Formula & Symmetry & System & experimental value & Method & Remark & Result \\
\hline
Ta4NbMo2C7 & Cm & Cr substituting for Mo (site 1 of 2), 1 in 6 & - & hybrid DFT (HSE06) & doubtful: the cell isn't fully relaxed & density of states within about 0.4 eV of the Fermi level 0.275 states/eV per atom; spin polarisation near the Fermi level 0.22 %; net spin moment of the cell 2.852 μB; largest spin moment on one atom 2.565 μB \\
Al5P2As3 & C2 & - & - & PET-MAD-S 1.6 (machine-learned potential) & - & volume 21.9 Å³ per atom \\
ScInBiO2 & I4mm & - & - & MS1 & - & theoretical band gap 0.00 eV \\
Fr4K2I3Cl3 & P-3m1, #164 & - & - & PET-MAD-S 1.6 (machine-learned potential) & - & volume 46.7 Å³ per atom \\
MgZn5S3Te3 & P3m1, #156 & point defect Zn_Te⁰ (site 1 of 3), 36-atom simulation cell & - & DFT-LDA & - & theoretical gap between filled and empty levels 0.069 eV \\
Y3RuIn3Ge2 & P-62m, #189 & - & - & DFT-LDA & - & density of states within about 0.2 eV of the Fermi level 0.386 states/eV per atom \\
V2Ru & - & (0001)-cut slab, ~13 Å thick ({111} of the parent cubic lattice), outermost V replaced by Ta & - & HISS & - & work function 3.44 eV \\
MnPdS2 & R-3m, #166 & - & - & vdW-DF2 & - & magnetic moment 0.71 μB per atom \\
Sr2GeO4 & P21/c, #14 & - & - & r2SCAN+D3(BJ) & doubtful: it includes the strain energy of another functional's geometry & formation energy -2.81 eV per atom \\
δ-Pd2Al3 & - & - & a = 4.227, c = 5.167 Å (δ) & DFT (r2SCAN) & - & lattice constant a 4.218 Å; lattice constant c 5.161 Å \\
MnCo5Ga2 & I4/mmm, #139 & (100) slab, slab thickness = 8.0 Å & - & HISS & doubtful & work function 4.35 eV \\
RbSbTe2 & R3m, #160 & (11-20) slab, slab thickness = 6.7 Å & - & hybrid DFT (HSE06) & - & theoretical smallest direct gap 1.265 eV \\
LaAuSi & P63/mmc, #194 & point defect Cu_Au, Cu doping level: 25% & - & DFT (PBEsol) & - & density of states within about 0.4 eV of the Fermi level 0.601 states/eV per atom \\
Zn2OS & I-42d, #122 & (110) slab, slab thickness = 5.2 Å & - & r2SCAN+rVV10 & - & ionization energy 6.25 eV \\
Ti2Co3Si & P63/mmc, #194 & (10-10) slab, slab thickness = 4.1 Å & - & r2SCAN+rVV10 & - & work function 4.22 eV \\
La3Pt4Zn4 & C2/m, #12 & point defect Cd_Zn, 1 in every 12 substituted & - & DFT (PBEsol) & - & density of states within about 0.4 eV of the Fermi level 0.525 states/eV per atom \\
fluorite-type PtSn2 & - & point defect Pb_Pt, 1 in every 8 substituted & - & DFT (r2SCAN) & doubtful & substitution energy 3.52 eV \\
Cd2HgSeTe2 & P3m1 & neutral Hg-on-Cd antisite (next to 4 Te), 36-atom cell & - & hybrid DFT (HSE06) & - & theoretical widest gap near the Fermi level 0.459 eV; theoretical gap between filled and empty levels 0.459 eV \\
FeCoPt & I4mm, #107 & (100) slab, slab thickness = 4.0 Å & - & MS0 & - & magnetic moment 1.86 μB per atom \\
Cu2HgSiS4 & I-42m, #121 & (100) slab, slab thickness = 10.8 Å & - & DFT (r2SCAN) & - & surface energy 0.71 J/m² \\
HfTiCu & P4/mmm, #123 & (110) slab, slab thickness = 8.6 Å & - & DFT (PBEsol) & - & surface energy 2.12 J/m² \\
Fe2RuSn3 & Imma, #74 & - & - & DFT (PBEsol) & - & magnetic moment 0.65 μB per atom \\
Na3AgAl2B2S8 & C2, #5 & - & - & DFT (PBEsol) & doubtful: the cell and its end members may not have kept one structure & energy of mixing from Ag2AlBS4 and Na2AlBS4 in the I-4 structure 1.389 meV/atom \\
ZrO2 & P42/nmc, #137 & point defect Mo_Zr, 1 in every 8 substituted & undoped ZrO2 (tetragonal, P42/nmc): band gap = 5.8 eV & PBEsol+U+SOC & - & theoretical widest gap near the Fermi level 2.685 eV; theoretical gap between filled and empty levels 2.685 eV \\
ordered Cd0.25Hg0.75S & Pmn21, #31 & point defect Au_Cd, 1 in every 4 substituted & - & DFT (r2SCAN) & - & substitution energy 2.47 eV \\
Ba2UCuO6 & I4/m, #87 & point defect F_O (4-fold site), 1 in every 18 substituted & - & DFT (r2SCAN) & doubtful & theoretical widest gap near the Fermi level 0.625 eV \\
CuBi4Te7 & P-3m1 & Ge substituting for Bi (site 2 of 2), 1 in 12 & - & rVV10 & - & substitution energy 0.47 eV \\
Cs2OsO2F4 & I4/mmm & N substituting for O, 1 in 8 & - & hybrid DFT (HSE06) & - & theoretical gap between filled and empty levels 2.229 eV; net spin moment of the cell 1 μB \\
double perovskite Sr2AlTaO6 & - & point defect Zn_Al, 1 in every 4 substituted & - & DFT (PBEsol) & doubtful & net spin moment of the cell 1 μB \\
GdAgCu4 & F-43m & neutral H interstitial, 24-atom cell & - & DFT (r2SCAN) & - & density of states within about 0.4 eV of the Fermi level 0.422 states/eV per atom; spin polarisation near the Fermi level -6.45 %; net spin moment of the cell 29.44 μB \\
Co4NiSi10 & I4/mmm & Ir substituting for Co (site 2 of 2), 6.25% Ir & - & DFT (r2SCAN) & - & density of states within about 0.4 eV of the Fermi level 0.273 states/eV per atom \\
LiC2HO2 & P-1 & (010) surface, 9.4 Å film & - & DFT (r2SCAN) & - & surface energy 0.34 J/m² \\